Calculated properties

DFT (r2SCAN) predicts that SrY4Al5 (space group P4/mmm) has an absorption of a small sphere in water (400 to 700 nm) of 14 μm²/μm³ and an absorption of a small sphere in water (700 to 1350 nm) of 3.5 μm²/μm³.
DFT (r2SCAN) predicts that BaPd3Sn (space group Imma) has an absorption of a small sphere in water (400 to 700 nm) of 20 μm²/μm³ and an absorption of a small sphere in water (700 to 1350 nm) of 7.1 μm²/μm³.
DFT (r2SCAN) gives ZrRh5Al4 (space group P4/mmm) an absorption of a small sphere in water (400 to 700 nm) of 17 μm²/μm³ and an absorption of a small sphere in water (700 to 1350 nm) of 5.3 μm²/μm³.
r2SCAN+rVV10 predicts that Mg3InSe4 (space group P-43m) has an absorption of a small sphere in water (400 to 700 nm) of 4.6 μm²/μm³ and an absorption of a small sphere in water (700 to 1350 nm) of 3.4 μm²/μm³.
DFT (r2SCAN) gives SmMgIn (space group P-62m) an absorption of a small sphere in water (400 to 700 nm) of 17 μm²/μm³ and an absorption of a small sphere in water (700 to 1350 nm) of 3.6 μm²/μm³.
DFT (r2SCAN) predicts that Sc2RhAs2 (space group P63/mmc) has an absorption of a small sphere in water (400 to 700 nm) of 12 μm²/μm³ and an absorption of a small sphere in water (700 to 1350 nm) of 5.9 μm²/μm³.
DFT (r2SCAN) gives Pd4Pt4Bi (space group I4/mmm) an absorption of a small sphere in water (400 to 700 nm) of 14 μm²/μm³ and an absorption of a small sphere in water (700 to 1350 nm) of 3.1 μm²/μm³.
DFT (r2SCAN) gives Ag3In (space group I4/mmm) an absorption of a small sphere in water (400 to 700 nm) of 18 μm²/μm³ and an absorption of a small sphere in water (700 to 1350 nm) of 1.8 μm²/μm³.
DFT (r2SCAN) gives ScIrPdIn (space group F-43m) an absorption of a small sphere in water (400 to 700 nm) of 20 μm²/μm³ and an absorption of a small sphere in water (700 to 1350 nm) of 7.4 μm²/μm³.
DFT (r2SCAN) predicts that ScRhSi3 (space group Cmmm) has an absorption of a small sphere in water (400 to 700 nm) of 13 μm²/μm³ and an absorption of a small sphere in water (700 to 1350 nm) of 7.2 μm²/μm³.
DFT (r2SCAN) predicts that CaZr3Rh4 (space group R-3m) has an absorption of a small sphere in water (400 to 700 nm) of 16 μm²/μm³ and an absorption of a small sphere in water (700 to 1350 nm) of 6.8 μm²/μm³.
DFT (r2SCAN) predicts that Pd2AgGa8 (space group C2/m) has an absorption of a small sphere in water (400 to 700 nm) of 9.0 μm²/μm³ and an absorption of a small sphere in water (700 to 1350 nm) of 2.7 μm²/μm³.
r2SCAN+rVV10 predicts that AuSb2S2 (space group P21/m) has an absorption of a small sphere in water (400 to 700 nm) of 9.8 μm²/μm³ and an absorption of a small sphere in water (700 to 1350 nm) of 2.9 μm²/μm³.
DFT (r2SCAN) gives Ag3GeO4 (space group P-43n) an absorption of a small sphere in water (400 to 700 nm) of 8.6 μm²/μm³ and an absorption of a small sphere in water (700 to 1350 nm) of 4.7 μm²/μm³.
DFT (r2SCAN) gives CoZnSb (space group F-43m) an absorption of a small sphere in water (400 to 700 nm) of 17 μm²/μm³ and an absorption of a small sphere in water (700 to 1350 nm) of 7.9 μm²/μm³.
DFT (r2SCAN) gives Sc2PdAl3 (space group R-3m) an absorption of a small sphere in water (400 to 700 nm) of 24 μm²/μm³ and an absorption of a small sphere in water (700 to 1350 nm) of 5.4 μm²/μm³.
r2SCAN+rVV10 gives CeTe (space group Fm-3m) an absorption of a small sphere in water (400 to 700 nm) of 24 μm²/μm³ and an absorption of a small sphere in water (700 to 1350 nm) of 15 μm²/μm³.
DFT (r2SCAN) predicts that Ni8Bi8SI (space group P4) has an absorption of a small sphere in water (400 to 700 nm) of 13 μm²/μm³ and an absorption of a small sphere in water (700 to 1350 nm) of 5.4 μm²/μm³.
DFT (r2SCAN) gives AgGa2Sn2 (space group P4/mbm) an absorption of a small sphere in water (400 to 700 nm) of 5.8 μm²/μm³ and an absorption of a small sphere in water (700 to 1350 nm) of 1.6 μm²/μm³.
DFT (r2SCAN) predicts that Hf4MoS (space group C2/m) has an absorption of a small sphere in water (400 to 700 nm) of 12 μm²/μm³ and an absorption of a small sphere in water (700 to 1350 nm) of 4.2 μm²/μm³.
DFT (r2SCAN) predicts that NiIr2Zn (space group Cm) has an absorption of a small sphere in water (400 to 700 nm) of 11 μm²/μm³ and an absorption of a small sphere in water (700 to 1350 nm) of 3.3 μm²/μm³.
DFT (r2SCAN) gives Ba2In3GaAl4 (space group P-4m2) an absorption of a small sphere in water (400 to 700 nm) of 11 μm²/μm³ and an absorption of a small sphere in water (700 to 1350 nm) of 4.8 μm²/μm³.
DFT (r2SCAN) gives SrAg3Ge (space group P4/nmm) an absorption of a small sphere in water (400 to 700 nm) of 21 μm²/μm³ and an absorption of a small sphere in water (700 to 1350 nm) of 5.0 μm²/μm³.
DFT (r2SCAN) predicts that FeCoPt2 (space group I4/mmm) has an absorption of a small sphere in water (400 to 700 nm) of 11 μm²/μm³ and an absorption of a small sphere in water (700 to 1350 nm) of 4.5 μm²/μm³.
DFT (r2SCAN) gives TaPtSi (space group P-62m) an absorption of a small sphere in water (400 to 700 nm) of 12 μm²/μm³ and an absorption of a small sphere in water (700 to 1350 nm) of 4.6 μm²/μm³.
r2SCAN+rVV10 predicts that Ba2BiSe4 (space group Pbam) has an absorption of a small sphere in water (400 to 700 nm) of 4.4 μm²/μm³ and an absorption of a small sphere in water (700 to 1350 nm) of 10 μm²/μm³.
DFT (r2SCAN) gives La2Mg4PdAg (space group Amm2) an absorption of a small sphere in water (400 to 700 nm) of 22 μm²/μm³ and an absorption of a small sphere in water (700 to 1350 nm) of 4.7 μm²/μm³.
DFT (r2SCAN) predicts that Ti6GeN (space group R-3m) has an absorption of a small sphere in water (400 to 700 nm) of 14 μm²/μm³ and an absorption of a small sphere in water (700 to 1350 nm) of 4.1 μm²/μm³.
DFT (r2SCAN) predicts that Cu4Al (space group I4/m) has an absorption of a small sphere in water (400 to 700 nm) of 27 μm²/μm³ and an absorption of a small sphere in water (700 to 1350 nm) of 0.81 μm²/μm³.
DFT (r2SCAN) predicts that NbPd2Au (space group Pm) has an absorption of a small sphere in water (400 to 700 nm) of 9.4 μm²/μm³ and an absorption of a small sphere in water (700 to 1350 nm) of 3.1 μm²/μm³.
DFT (r2SCAN) predicts that LaRhGeSi2 (space group I4mm) has an absorption of a small sphere in water (400 to 700 nm) of 13 μm²/μm³ and an absorption of a small sphere in water (700 to 1350 nm) of 4.5 μm²/μm³.
r2SCAN+rVV10 gives BiSnSe (space group Cm) an absorption of a small sphere in water (400 to 700 nm) of 11 μm²/μm³ and an absorption of a small sphere in water (700 to 1350 nm) of 2.8 μm²/μm³.